First-principles data

h-BN-like GaN with 8.33% Dy substitution on the cation sublattice, layers constrained to be planar, cell and ions relaxed to zero stress, single Ga44Dy4N48 SQS cell by PBEsol (remark: not checked against measurements) => lattice constant a 3.371 Å, c-axis lattice parameter 4.716 Å
Hf adatom on a freestanding 1T-phase SnS2 monolayer by HSE06 (remark: depends on the cell's size; the same atoms are lower as another defect; not checked against measurements) => binding energy of the free neutral atom to the sheet (positive if bound) 6.05 eV
SiH4 on Si(100)-(2×1) with each dimer atom capped by a single H, undissociated, 0.85 molecules/nm² by HSE06-D3//r2SCAN+rVV10 (remark: not checked against measurements) => adsorption energy, defined as E(adsorbate/surface) − E(surface) − E(free adsorbate) -0.30 eV
costibite cobalt antimony sulfide, r2SCAN-optimized geometry with lattice parameters a < b < c by r2SCAN + Boltzmann transport with a constant mean free path (remark: not checked against measurements; its Fermi surface is small, so slight doping could change this greatly; it has a gap, or nearly one, in some functional, so may be no metal) => Δρ_⊥/ρ_0 (orbital, averaged over three axes, Bλ = 100 T·nm) 3.4 %, Δρ_⊥/ρ_0 (orbital, averaged over three axes, Bλ = 1000 T·nm) 200 %, orbital magnetoresistance with field parallel to current (average of three axes, B times mean free path = 100 T nm) 0.23 %, orbital magnetoresistance with field parallel to current (average of three axes, B times mean free path = 1000 T nm) 3.9 %
thermal ALD of Ni2Si on Ni-terminated δ-Ni2Si(100) (axes b < a < c) from Ni(EtCp)2, then SiH3Cl, doses: 10 Pa for 2 s then 100 Pa for 10 s, with 5 s purges by a mean-field microkinetic model on rev-vdW-DF2 (worse than guessing on published processes) (remark: this model missed its lab check; growth from the precursor alone may be false; the model has no sink for the precursor's carbon, so any that stays limits growth; some by-products' volatility is assumed; saturation is unsure, as dense layers rebuild the surface; self-limited growth, off the film's composition, with solid C favoured; growth that counts as self-limited may still rise with the dose) => net growth per cycle (GPC) of Ni at 400 °C 8.9 atoms/nm², net growth per cycle (GPC) of Si at 400 °C 18 atoms/nm²
freestanding (100)-oriented nonpolar Pbcn HfO2 thin film with a thickness of 4 cation layers, indices based on a 4.9 × 5.7 × 5.2 Å unit cell, bare surfaces by LDA on r2SCAN+rVV10 geometries (remark: not checked against measurements) => γ_surf (mean of both faces) 2.12 J/m^2, energy difference E − E_m (m: bulk monoclinic P21/c phase) 1169.0 meV per cation, total energy of the corresponding bulk phase relative to the bulk m-phase (P21/c) 184.9 meV per cation, magnitude of the vacuum-level offset between the two faces 0.00 eV
As substituting for Si at the Σ9 (221)[1-10] symmetric tilt grain boundary in fluorite CoSi2, one solute atom per 1.27 nm² by RPBE (remark: not checked against measurements) => change in ideal work of separation per segregant atom, Rice-Wang thermodynamic model, segregant at its most favourable site on either fracture surface (negative if embrittling) -1.08 eV
loss of one H atom from adsorbed CNH to the surface, forming CN* and H*, on Si-terminated NiSi2(111) by harmonic transition-state theory on r2SCAN+rVV10//rev-vdW-DF2 (remark: the same calculation in rev-vdW-DF2 missed its lab check on barriers) => log10 of the forward rate constant in s⁻¹ at 200 °C 9.0, log10 of the forward rate constant in s⁻¹ at 300 °C 9.9, log10 of the forward rate constant in s⁻¹ at 400 °C 10.5, log10 of the backward rate constant in site⁻¹ s⁻¹ at 300 °C and unit coverages 2.9
amorphous phase of In-Ga-Zn-O with 2:1:1 cation stoichiometry, O atom (bonded to 3 In and 1 Ga; 2.61 Å from the defect) at interstitial H (charge -1; as H on metal; nearest metals Ga at 1.5 Å, In at 2.3 Å, In at 2.9 Å, In at 3.1 Å and In at 3.3 Å) by HSE06 on r2SCAN geometries (remark: such values missed their lab check; a learned potential made the glass; usually not the lowest form at this charge; includes a lasting rearrangement of the glass) => C_Q (e²qQ/h) of ¹⁷O -2.58 MHz
isolated neutral Ne–Ti diatomic system, positive sign corresponds to δ+ on Ti, lowest electronic state obtained by scalar-relativistic r2SCAN => dipole moment μ at an interatomic distance of 0.9 Å -0.74 D, dipole moment μ at an interatomic distance of 1 Å -1.54 D, dipole moment μ at an interatomic distance of 1.1 Å -1.83 D, dipole moment μ at an interatomic distance of 1.2 Å -1.89 D, dipole moment μ at an interatomic distance of 1.3 Å -1.93 D, dipole moment μ at an interatomic distance of 1.4 Å -2.00 D
reaction Zr(N(CH3)2)* → Zr* + N(CH3)2* on Si-terminated ZrSi2(021) (axes c < a < b) by rev-vdW-DF2 (remark: this method missed its lab check; the barrier may be too low, as DFT didn't follow the whole path) => E_a from the adsorbed reactant 1.39 eV
Ca and Hf co-doped wurtzite GaN (25% and 25% of cation sites, respectively), cell and ions relaxed to zero stress, single Ga24Ca12Hf12N48 SQS cell by HSE06 (remark: not checked against measurements) => ε_11^S (static, ⊥ c) 10.74, ε_∥(0) for E ∥ c at fixed strain 13.39
TaN [P-6m2], dissolved Co, rich limits set by the pure elements or spontaneous vacancies, ignoring other compounds by optB86b-vdW on r2SCAN geometries (remark: the same calculation in r2SCAN missed its lab check; this route is in doubt) => equilibrium activation energy for diffusion by the N vacancy mechanism, relative to its most stable site (Ta-rich limit) 6.20 eV, activation energy for N-vacancy-mediated diffusion at equilibrium under N-rich conditions, referenced to the most stable site 14.21 eV
CCH2CH2CCCHCHC adsorbed on Ir(111) precovered with 5.8 O per nm², 1.03 nm² cell by rev-vdW-DF2 (remark: the layer rearranges into a higher form than its reference, and a lower one may exist) => shortest interfacial C–Ir bond, adsorbate C to surface Ir 1.98 Å, longest carbon-carbon bond length in the adsorbate 1.54 Å
3L MoSe2/WSe2/MoSe2 (AbA BcB AbA, bottom → top), stacking listed bottom to top, anions in uppercase, layers strained to a common in-plane lattice constant by HSE06-D3(BJ) on r2SCAN+rVV10 geometries (remark: not checked against measurements) => potential step (top vacuum minus bottom vacuum) 0.0 mV, vertical electric polarisation P_2D (upwards taken as positive) 0.000 pC/m
SiMe3(OEt) adsorbed on 4H-SiC(0001), with one OH on each top Si atom, undissociated, 1.02 molecules/nm² by r2SCAN+rVV10 (remark: an idealized termination) => surface deformation energy 0.13 eV, adsorbate contribution to the deformation energy 0.05 eV, interaction energy between the distorted adsorbate and distorted surface -0.76 eV, non-local dispersion part of the adsorption energy -0.41 eV
amorphous InGaZnO4, O atom (bonded to 3 Ga; 3.32 Å from the defect) at an O vacancy (charge 0; the missing O was bonded to 1 In, 1 Ga and 2 Zn; nearest metals In at 1.7 Å, Zn at 1.9 Å, Zn at 2.1 Å, Ga at 2.6 Å and In at 3.3 Å) by HSE06 on r2SCAN geometries (remark: such values missed their lab check; a learned potential made the glass) => C_Q (e²qQ/h) of ¹⁷O 5.20 MHz
H-terminated Si(100)-(2×1) (one H per dimer atom) vs. a-SiO2 (4.1 OH/nm²), initial uptake of tricarbonyl(trimethylenemethane)ruthenium after the inhibitor (dimethylamino)trimethylsilane (100 Pa; a full layer wherever it stays), P_prec = 10 Pa by transition-state theory on ωB97M-V//r2SCAN+rVV10 (no better than guessing on published processes) (remark: r2SCAN+rVV10 missed its lab check on sticking probabilities; first steps on ideal surfaces, not a film's selectivity; one patch of a glass that a learned potential made; the limits are for a further step that takes 1 s or no time; the reference surface relaxed to a lower form; the slab has a lower form; this approach missed its lab check on selectivity; uptake on H-terminated Si is rough; uptake on SiO2 is rough) => lower limit on log10 of the uptake rate on H-terminated Si normalized to that on SiO2 at 150 °C 14.4, lower limit on log10 of the uptake rate on H-terminated Si normalized to that on SiO2 at 250 °C 12.1, upper bound on log10 of the ratio of the uptake rate on H-terminated Si to that on SiO2 at 150 °C 16.2, upper bound on log10 of the ratio of the uptake rate on H-terminated Si to that on SiO2 at 250 °C 13.6
aqueous equilibrium [Ce(H2O)8]³⁺ + C6H5O7³⁻ ⇌ [Ce(C6H5O7)(H2O)6] + 2 H2O, ligand, in any protonation state: citrate by ωB97M-V/C-PCM//B3LYP-D4 with no outer waters (remark: the same calculation in ωB97M-V/SMD missed its lab check) => binding constant expressed as log10 K at 25 °C 36.2
Mo(PhEt)2 adsorbed on Mo(321), PhEt: ethylbenzene by detailed balance with unit sticking on optB88-vdW//rev-vdW-DF2 (remark: the same calculation in rev-vdW-DF2 missed its lab check on binding energies) => log10 k_des (s⁻¹) at 200 °C -41.9, log10 k_des (s⁻¹) at 300 °C -31.4, log10 k_des (s⁻¹) at 400 °C -24.2
LuPd2Ge (lutetium palladium germanide) [Pnma, no. 62], crystal structure from r²SCAN, lattice constants ordered c < b < a by LAK + Boltzmann transport with a constant mean free path (remark: the same calculation in r2SCAN missed its lab check) => low-field ordinary Hall constant at 295 K for a field applied along the a direction (positive if hole-like) -2.26 ×10⁻¹⁰ m³/C, low-field ordinary Hall constant at 295 K for a field applied along the b direction (positive if hole-like) -1.24 ×10⁻¹⁰ m³/C, low-field ordinary R_H (295 K, H ∥ c) -10.6 ×10⁻¹⁰ m³/C, ordinary Hall coefficient R_0 in the weak-field limit at 295 K, averaged over directions (negative for electron-like carriers) -4.70 ×10⁻¹⁰ m³/C
amorphous Al2O3 with 7.2 OH/nm², isopropoxodimethylaluminium adsorbed on a full inhibitor layer of acetylacetone (enol) (bound by Hacac + OH* → C5H7O2* + H2O; 3.6 per nm²), in-plane cell area 1.11 nm² by r2SCAN+rVV10 (remark: one patch of a glass that a learned potential made; the slab has a lower form) => shortest Al–O distance between the molecule and an inhibitor (Al in the molecule, O in the inhibitor) 1.87 Å, precursor Al height above the top non-hydrogen atom of the undisturbed layer 0.0 Å, Bader net charge of the adsorbate 0.04 e
titanium cluster (n = 6) on a bare TiC(100) substrate, lowest-energy isomer identified, without surface reaction by r2SCAN+rVV10 (remark: this method missed its lab check; a larger cell may hold a lower, longer shape; rests on an intact structure that is metastable against reacting with the surface) => energy gain per atom on clustering of isolated adatoms (positive if clustering is favourable) 0.40 eV, reaction energy for cluster(N) → cluster(N−1) + isolated adatom, all adsorbed 0.41 eV, energy per atom relative to the bulk metal 0.69 eV, E_b/n relative to isolated gas-phase atoms (positive = bound) 4.19 eV, fragmentation energy into adsorbed clusters of 4 and 2 atoms 0.78 eV, fragmentation energy into adsorbed clusters of 3 and 3 atoms 0.70 eV
Au-Cd compound Au3Cd [Pm-3m, no. 221] by r2SCAN (remark: not checked against measurements) => percentage Au s character of the projected density of states at the Fermi level 36 %, Au-p fraction of the projected DOS at the Fermi energy 22 %, Au d contribution to the projected density of states at the Fermi level 24 %, percentage Cd s character of the projected density of states at the Fermi level 9 %, Cd-p fraction of the projected DOS at the Fermi energy 9 %
an isolated pair of neutral Be and Re atoms, lowest electronic state found, relative to the separate atoms by scalar-relativistic Hartree-Fock (remark: not checked against measurements; lacks spin-orbit coupling, which matters here) => pair potential V(r) at r = 1.3 Å 11.79 eV, pair potential V(r) at r = 1.4 Å 8.263 eV, pair potential V(r) at r = 1.5 Å 5.877 eV, pair potential V(r) at r = 1.6 Å 4.218 eV, pair potential V(r) at r = 1.8 Å 2.281 eV, pair potential V(r) at r = 2 Å 1.105 eV
gas-phase reaction Al(Me-amd)(C2H5)2 → AlH(Me-amd)(C2H5) + C2H4, Me-amd: N,N'-dimethylacetamidinate by r2SCAN-D4//PBE0-D3(BJ) (remark: the same calculation in ωB97M-V missed its lab check) => reaction enthalpy at 298 K 126.4 kJ/mol
single copper adatom on the (0001) surface of ruthenium whose outermost layer is 25 at.% copper by r2SCAN+rVV10 (remark: the slab's magnetism may be an artefact; the added element's arrangement is assumed) => adatom–Ru bond length (shortest) at the most stable site 2.50 Å, adatom z coordinate at its ground-state site, with the clean surface's topmost atom at z = 0 1.79 Å, atoms-in-molecules (AIM) charge at the lowest-energy site 0.06 e, absolute Hirshfeld spin moment of the adatom at its most stable site 0.00 μ_B
β-silicon nitride, substitutional phosphorus impurity at the silicon site next to a nitrogen monovacancy, lowest-energy configuration for each charge state by DD-r2SCAN (remark: not checked against measurements) => P_min (q = +2, E_F at VBM), lowest principal value of the elastic dipole tensor P_ij (P > 0 for expansion) -14.4 eV, intermediate principal value of the elastic dipole tensor (positive = expansive) for charge state +2, Fermi level at the VBM -5.1 eV, P_1 in the +2 charge state for E_F = E_v (elastic dipole principal values ordered P_1 ≥ P_2 ≥ P_3, positive for dilatation of the crystal) 8.8 eV
dissociation of CClBrI⁻ into CClBr⁻ and I in the gas phase by ωB97M-V//ωB97X-D3(BJ) (remark: not checked against measurements) => dissociation energy (T = 0 K) 2.09 eV
monoanion [TeO2(OH)]⁻ in water solution, trigonal pyramidal, S = 0 by ωB97M-V/SMD//B3LYP-D4 with no outer waters => Te charge in Knizia's intrinsic atomic orbital scheme 1.95 e, avg. O(oxo) IAO charge -1.2 e, IAO charge on the hydroxide ligand -0.55 e, partial charge on the most positive H atom from intrinsic atomic orbital analysis 0.388 e
amorphous In-Ga-Zn oxide (In:Ga:Zn = 2:1:2), Ga atom (bonded to 4 O; 3.34 Å from the defect) at an O vacancy holding one H (charge +1; as H on metal; the missing O was bonded to 3 In; nearest metals In at 2.1 Å, In at 2.1 Å, In at 2.6 Å, In at 3.3 Å and Zn at 3.5 Å) by r2SCAN (remark: such values missed their lab check; a learned potential made the glass) => quadrupole interaction constant C_Q of the ⁷¹Ga nucleus -18.6 MHz, EFG tensor asymmetry 0.38
AlN (aluminum nitride), substitutional germanium impurity at the nitrogen site, charge +1, spin 1, about Cs symmetry, nucleus: Al with 4 N at 1.86 to 1.93 Å, 4.71 Å from the atom with the most spin, mean of 2 alike by DD-PBE0 on HSE06 geometries (remark: the isotropic part lacks core polarization) => a_iso(²⁷Al) 5.88 MHz, ²⁷Al anisotropic hyperfine constant b (A∥ = a + 2b) 0.98 MHz